First-principles data

crystal & space group & functional & lowest zone-centre optic mode frequency (negative when imaginary) [1/cm] \\
\hline
Be2Si2P3Sb & C2 & PET-OMat-S (machine-learned potential) & 134.0 \\
monoclinic AsSeCl & P2$_{1}$/m, #11 & r²SCAN+D3(BJ) & 16.13 \\
tetragonal Ta$_{2}$Pd & P4/nmm, #129 & PET-OMAD-S (machine-learned potential) & 77.22 \\
cubic CaPdAu$_{4}$ & F$\bar{4}$3m, #216 & DFT (PBEsol) & 33.05 \\